Calculated properties

Calculations on the etch reaction Co(s) + H(Me2amd)(g) → Co(Me2amd)(g) + 0.5 H2(g) (Me2amd = N,N'-dimethylacetamidinate) of elemental Co in bulk form (P63/mmc) with RPBE//r2SCAN+rVV10 (remark: only r2SCAN+rVV10 has a lab check's verdict) yield a ΔE_overall per atom removed of 3.42 eV.
With ωB97M-V//r2SCAN+rVV10, we obtain for the reaction Al* + 3 HCl(g) + 2 CO(g) → Al vacancy holding 3 H + AlCl3(CO)2(g) at a top Al atom (originally bonded to 3 O) on clean α-Al2O3(0001) (1.37 nm² surface cell) (remark: not checked against measurements; the last uptake includes an O atom's return to its site) a ΔE_overall per atom removed of -1.93 eV.
With RPBE//r2SCAN+rVV10, we obtain for the reaction Hf* + 4 F* + 2 HCl(g) → Hf vacancy + HfF2Cl2(g) + 2 HF(g) at a top Hf atom (originally bonded to 6 F) on (100) surface of HfF4 (1.52 nm² surface cell) (remark: r2SCAN+rVV10 missed its lab check on which materials etch) a ΔE_overall per atom removed of 1.24 eV.
Calculations on the reaction La* + 3 F* + 3 Ga(NMe2)3(g) → La vacancy + La(NMe2)3(g) + 3 GaF(NMe2)2(g) at a top La atom (originally bonded to 9 F) on (0001) surface of LaF3 (1.33 nm² surface cell) with rev-vdW-DF2//r2SCAN+rVV10 (remark: r2SCAN+rVV10 missed its lab check on which materials etch) yield a ΔE_overall per atom removed of 7.70 eV.
Calculations on the reaction Y* + 3 Hhfac(g) → Y vacancy holding 3 H + Y(hfac)3(g) at a top Y atom (originally bonded to 5 O) on clean Y2O3(111) surface of the bixbyite phase (1.94 nm² surface cell) with ωB97M-V//r2SCAN+rVV10 (remark: r2SCAN+rVV10 missed its lab check on which materials etch) yield a ΔE_overall per atom removed of -2.15 eV.
Calculations on the reaction Ga* + 3 F* + 3 SiCl4(g) → Ga vacancy + GaCl3(g) + 3 SiFCl3(g) at a top Ga atom (originally bonded to 5 F) on GaF3 in the amorphous phase (1.39 nm² surface cell) with ωB97M-V//r2SCAN+rVV10 (remark: r2SCAN+rVV10 missed its lab check on which materials etch; one site of one small amorphous model) yield a ΔE_overall per atom removed of 0.23 eV.
Calculations on the etch reaction SnF4(s) + HCOOH(g) → SnF3(HCOO)(g) + HF(g) of bulk solid phase of SnF4 (I4/mmm) with HSE06-D3(BJ)//r2SCAN+rVV10 (remark: only r2SCAN+rVV10 has a lab check's verdict) yield a ΔE_overall per atom removed of 1.57 eV.
With RPBE//r2SCAN+rVV10, we obtain for the reaction Zn* + 2 F* + SiI4(g) → Zn vacancy + ZnFI(g) + SiFI3(g) at a top Zn atom (originally bonded to 5 F) on ZnF2(110) (1.65 nm² cell) (remark: r2SCAN+rVV10 missed its lab check on which materials etch) a ΔE_overall per atom removed of 0.45 eV.
With rev-vdW-DF2//r2SCAN+rVV10, we obtain for the reaction Cu* + HCl(g) + PMe3(g) → CuCl(PMe3)(g) + 0.5 H2(g) at the added Cu atom (originally bonded to 3 Cu) on Cu(111) with an adatom (1.37 nm² surface cell) (remark: not checked against measurements) a ΔE_overall per atom removed of -1.14 eV.
Calculations on the reaction Li* + F* + Hacac(g) → Li vacancy + Li(acac)(g) + HF(g) at a top Li atom (originally bonded to 5 F) on LiF(100) (1.18 nm² cell) with r2SCAN+rVV10 (remark: this method missed its lab check on which materials etch) yield a ΔE_overall per atom removed of 3.47 eV.
Calculations on the etch reaction InF3(s) + Hacac(g) → InF2(acac)(g) + HF(g) of bulk solid phase of InF3 (R-3c) with HSE06-D3(BJ)//r2SCAN+rVV10 (remark: only r2SCAN+rVV10 has a lab check's verdict) yield a ΔE_overall per atom removed of 2.38 eV.
With RPBE//r2SCAN+rVV10, we obtain for the reaction Mg* + 2 F* + HI(g) → Mg vacancy + MgFI(g) + HF(g) at a top Mg atom (originally bonded to 5 F) on (110) surface of MgF2 (1.58 nm² surface cell) (remark: r2SCAN+rVV10 missed its lab check on which materials etch) a ΔE_overall per atom removed of 4.12 eV.
Calculations on the reaction Al* + 3 F* + 2 HBr(g) → AlFBr2(g) + 2 HF(g) at the added Al atom (originally bonded to 5 F) on α-AlF3(01-12) carrying one AlF3 adspecies (1.92 nm² surface cell) with ωB97M-V//r2SCAN+rVV10 (remark: r2SCAN+rVV10 missed its lab check on which materials etch) yield a ΔE_overall per atom removed of 3.75 eV.
With r2SCAN+rVV10, we obtain for the etch reaction CoCl2(s) + HNMe2(g) → CoCl(NMe2)(g) + HCl(g) of bulk solid phase of CoCl2 (R-3m) a ΔE_overall per atom removed of 3.14 eV.
Calculations on the reaction Hf* + 4 F* + C2H6(g) → Hf vacancy + HfF3(C2H5)(g) + HF(g) at a top Hf atom (originally bonded to 6 F) on (100) surface of HfF4 (1.52 nm² surface cell) with RPBE//r2SCAN+rVV10 (remark: r2SCAN+rVV10 missed its lab check on which materials etch) yield a ΔE_overall per atom removed of 3.12 eV.
With RPBE//r2SCAN+rVV10, we obtain for the reaction Cu* + 2 Cl* + 2 pyridine(g) → Cu vacancy + CuCl2(py)2(g) (py = pyridine) at a top Cu atom (originally bonded to 4 Cl) on (001) surface of CuCl2 (1.67 nm² surface cell) (remark: not checked against measurements; a lower magnetic state may exist; its electronic state is in doubt) a ΔE_overall per atom removed of 0.04 eV.
Calculations on the reaction Ni* + 2 Cl* + CH3COOH(g) → Ni vacancy + NiCl(CH3COO)(g) + HCl(g) at a top Ni atom (originally bonded to 5 Cl) on (10-14) surface of NiCl2 (1.44 nm² surface cell) with ωB97M-V//r2SCAN+rVV10 (remark: r2SCAN+rVV10 missed its lab check on which materials etch) yield a ΔE_overall per atom removed of 3.57 eV.
Calculations on the etch reaction SnO2(s) + 4 CH3OH(g) → Sn(OCH3)4(g) + 2 H2O(g) of bulk solid phase of SnO2 (P42/mnm) with HSE06-D3(BJ)//r2SCAN+rVV10 (remark: only r2SCAN+rVV10 has a lab check's verdict) yield a ΔE_overall per atom removed of 2.16 eV.
Calculations on the reaction In* + 3 F* + H(Me2amd)(g) → In vacancy + InF2(Me2amd)(g) + HF(g) (Me2amd = N,N'-dimethylacetamidinate) at a top In atom (originally bonded to 3 O and 3 F) on surface-fluorinated bixbyite In2O3(111) (F coverage: 3.4 atoms/nm²) (1.78 nm² surface cell) with rev-vdW-DF2//r2SCAN+rVV10 (remark: r2SCAN+rVV10 missed its lab check on which materials etch) yield a ΔE_overall per atom removed of 4.83 eV.
Calculations on the reaction Zn* + 2 F* + 2 SiBr4(g) → Zn vacancy + ZnBr2(g) + 2 SiFBr3(g) at a top Zn atom (originally bonded to 4 F and 1 O) on fluorinated w-ZnO(10-10) (11.9 F/nm²) (1.34 nm² surface cell) with HSE06-D3(BJ)//r2SCAN+rVV10 (remark: r2SCAN+rVV10 missed its lab check on which materials etch; the surface is metastable, as it has a lower form) yield a ΔE_overall per atom removed of -0.04 eV.
With rev-vdW-DF2//r2SCAN+rVV10, we obtain for the reaction Hf* + 4 F* + CH3OH(g) → Hf vacancy + HfF3(OCH3)(g) + HF(g) at a top Hf atom (originally bonded to 5 F and 1 O) on amorphous HfO2 with 6.7 F/nm² (1.19 nm² surface cell) (remark: r2SCAN+rVV10 missed its lab check on which materials etch; one patch of a glass that a learned potential made; the surface is metastable, as it has a lower form) a ΔE_overall per atom removed of 3.74 eV.
With rev-vdW-DF2//r2SCAN+rVV10, we obtain for the reaction Zr* + 4 F* + 3 HCOOH(g) → Zr vacancy + ZrF(HCOO)3(g) + 3 HF(g) at a top Zr atom (originally bonded to already come out onto the surface, 6.4 Å from its site, and has 6 F) on surface-fluorinated monoclinic ZrO2(-111) (F coverage: 18.0 atoms/nm²) (rebuilt surface, 1.33 nm² simulation cell) (remark: r2SCAN+rVV10 missed its lab check on which materials etch; the surface has many rebuilt forms, and lower ones may exist; the surface is metastable, as it has a lower form) a ΔE_overall per atom removed of 2.73 eV.
With RPBE//r2SCAN+rVV10, we obtain for the reaction Zr* + 4 F* + 2 NH3(g) → Zr vacancy + ZrF2(NH2)2(g) + 2 HF(g) at a top Zr atom (originally bonded to 6 F) on β-ZrF4 (100) surface (1.54 nm² surface cell) (remark: r2SCAN+rVV10 missed its lab check on which materials etch) a ΔE_overall per atom removed of 3.19 eV.
With r2SCAN+rVV10, we obtain for the etch reaction MgCl2(s) + 2 CH4(g) → Mg(CH3)2(g) + 2 HCl(g) of bulk MgCl2 (R-3m) a ΔE_overall per atom removed of 7.40 eV.
With r2SCAN+rVV10, we obtain for the etch reaction CuO(s) + 2 Hhfac(g) → Cu(hfac)2(g) + H2O(g) of bulk solid phase of CuO (P21/c) (remark: r2SCAN+rVV10 distorts this crystal's cell) a ΔE_overall per atom removed of -0.05 eV.
With ωB97M-V//r2SCAN+rVV10, we obtain for the reaction Ga* + 3 F* + 3 SiH4(g) → Ga vacancy + GaH3(g) + 3 SiH3F(g) at a top Ga atom (originally bonded to 3 F and 2 O) on fluorinated β-phase Ga2O3(010) with 11.6 F per square nanometre (1.37 nm² surface cell) (remark: r2SCAN+rVV10 missed its lab check on which materials etch; the surface is metastable, as it has a lower form) a ΔE_overall per atom removed of 3.24 eV.
With RPBE//r2SCAN+rVV10, we obtain for the reaction Ru* + 3 HCOOH(g) → Ru(HCOO)3(g) + 1.5 H2(g) at the added Ru atom (originally bonded to 3 Ru) on Ru(0001) with an adatom (1.57 nm² surface cell) (remark: not checked against measurements; its electronic state is in doubt) a ΔE_overall per atom removed of 1.07 eV.
With RPBE//r2SCAN+rVV10, we obtain for the etch reaction SrF2(s) + Hacac(g) → SrF(acac)(g) + HF(g) of bulk solid phase of SrF2 (Fm-3m) (remark: only r2SCAN+rVV10 has a lab check's verdict) a ΔE_overall per atom removed of 2.93 eV.
Calculations on the reaction Ti* + 4 F* + Sn(acac)2(g) → Ti vacancy + TiF3(acac)(g) + SnF(acac)(g) at a top Ti atom (originally bonded to 4 O and 2 F) on fluorinated anatase TiO2(101) carrying 10.3 F/nm² (1.16 nm² surface cell) with RPBE//r2SCAN+rVV10 (remark: r2SCAN+rVV10 missed its lab check on which materials etch) yield a ΔE_overall per atom removed of 0.92 eV.
Calculations on the etch reaction ScF3(s) + 2 CH4(g) → ScF(CH3)2(g) + 2 HF(g) of bulk solid phase of ScF3 (Pm-3m) with RPBE//r2SCAN+rVV10 (remark: only r2SCAN+rVV10 has a lab check's verdict) yield a ΔE_overall per atom removed of 7.70 eV.